First-principles data

With HISS, we obtain for interstitial O in amorphous In-Ga-Zn oxide (In:Ga:Zn = 5:1:3) (at a site where it rests at charge 0 as a peroxide ion, with O bonded to Ga at 2.03 Å, Zn at 2.14 Å, In at 2.37 Å, and O bonded to Zn at 2.13 Å, Zn at 2.21 Å, In at 2.31 Å) (remark: a learned potential made the glass; not checked against measurements, and a related check on crystals missed; a single hole may be bound too weakly; one site in one model) a transition level below conduction band (0/-1) of 0.76 eV, a transition level below conduction band (-1/-2) of 1.28 eV, a transition level above valence band (0/-1) of 2.29 eV and a transition level above valence band (-1/-2) of 1.77 eV.
Calculations on the reaction O-H* + HfCl4 → O-HfCl3* + HCl on beta-Si3N4 (0001) with 6.0 OH and 6.0 NH groups per nm² (supercell area of 1.50 nm²) with optB88-vdW//r2SCAN+rVV10 (remark: r2SCAN+rVV10 missed its lab check on barriers; a lower path may exist; the slab has a lower form) yield a transition-state energy (relative to the separated reactants) of 0.07 eV.